Computed values

Within r2SCAN, WCo2 (space group #12) is found to have a shortest distance from W to its first shell of neighbours of 2.467 Å and a longest distance from W to its first shell of neighbours of 2.782 Å.